Calculated properties

formula; space group; system; theory; result; expt.
ordered Hf0.25Ti0.75O2; P2/m, #10; -; PBEsol0; "calculated largest energy gap near the Fermi level 4.268 eV; calculated occupied-unoccupied gap 4.268 eV"; -
PtNiAl3 (11-20); P3m1, #156; 6.2 Å film; r²SCAN; surface energy per unit area 1.69 J m⁻²; -
GaCCl; P-3m1, #164; nanosheet, 1 layer; optB88-vdW; density of states within about 0.2 eV of the Fermi energy 0.122 states/eV per atom; -
CuGaS2; P3m1, #156; -; PBE; "a-axis lattice constant 3.796 Å; lattice parameter c 6.224 Å; density 4.221 g/cc; nearest-neighbor distance averaged over all atoms 2.268 Å; shortest interatomic distance 2.226 Å"; CuGaS2 (gallite, I-42d): density = 4.35 g/cm³ (calculated from X-ray cell)